| crystal | symmetry | method | K0 [GPa] | experiment |
|---|---|---|---|---|
| SnGeSi2O8 | Pm | DFT (PBEsol) | 246 | - |
| PtNiGeSi | Pmn21 | SevenNet-0 (machine-learned potential) | 140 | - |
| zincblende GaN | F-43m, no. 216 | PET-MAD-S 1.6 (machine-learned potential) | 189 | GaN (hexagonal, P63mc): bulk modulus 188 GPa |
| In5P3As2 | I-4m2, no. 119 | PET-OMat-S (machine-learned potential) | 54 | - |
| rock-salt GeC | Fm-3m | MACE-MPA-0 (machine-learned potential) | 169 | - |
| Cd3ZnSe4 | Cm | Stillinger-Weber (force field) | 57 | - |
| Lu3ScS4 | Pm-3m | MACE-MPA-0 (machine-learned potential) | 104 | - |
| zincblende AlP | F-43m, no. 216 | revPBE+D3 | 87 | bulk modulus 95 GPa |
| RbLi2Au3 | P-3m1, no. 164 | DFT (PBE) | 27 | - |
| Ir3Ni2PtCu3 | P31m, no. 157 | PET-OMat-S (machine-learned potential) | 217 | - |
| TaMoN2 | P-3m1, no. 164 | PET-OMat-S (machine-learned potential) | 341 | - |
| PdNi | P-6m2, no. 187 | MACE-MPA-0 (machine-learned potential) | 168 | - |
| In5AsSb4 | I-4m2, no. 119 | PET-MAD-S 1.6 (machine-learned potential) | 46 | - |
| ThCo2Si2 | I4/mmm, no. 139 | MACE-MPA-0 (machine-learned potential) | 150 | - |
| Au | Fm-3m | SevenNet-l3i5 (machine-learned potential) | 139 | bulk modulus 173 GPa (fcc, 293 K, adiabatic, from elastic moduli) |
| Cd4HgTeSe4 | Cm | Stillinger-Weber (force field) | 50 | - |
| Sn2GeSi9 | P31m, no. 157 | DFT (PBEsol) | 78 | - |
| RbKTc2O8 | I-4, no. 82 | SevenNet-l3i5 (machine-learned potential) | 16 | - |
| CdInGaSe4 | I-4, no. 82 | DFT (PBE) | 28 | - |
| Li4Cl3Br | R-3m, no. 166 | DFT (PBEsol) | 33 | - |
| HfTa2C3 | I4/mmm | DFT (PBEsol) | 315 | - |
| AgGaTe2 | I-42d | DFT (PBEsol) | 49 | bulk modulus 35.7 GPa (chalcopyrite) |
| SnPbSi2Ge4 | Cm, no. 8 | PET-OMAD-S (machine-learned potential) | 57 | - |
| ZrTiSi2 | Pmn2_1, no. 31 | PET-MAD-S 1.6 (machine-learned potential) | 132 | - |
| IrPd | P4/mmm, no. 123 | DFT (PBE) | 256 | - |
| Pb3ZrHfSnO9 | Cm, no. 8 | MACE-MPA-0 (machine-learned potential) | 122 | - |
| CdHgZnTe3 | Cm, no. 8 | Stillinger-Weber (force field) | 46 | - |
| Sc4InN5 | I4/mmm, no. 139 | DFT (PBE) | 189 | - |
| Al4SbPAs2 | Pm, no. 6 | DFT (PBE) | 64 | - |
| V2RuCoSi2 | Pmn21 | MACE-MPA-0 (machine-learned potential) | 196 | - |
| Sn9Pb3O16 | C222, no. 21 | DFT (PBEsol) | 50 | - |
| Zn2Cd3S3Se2 | Cm, no. 8 | Stillinger-Weber (force field) | 65 | - |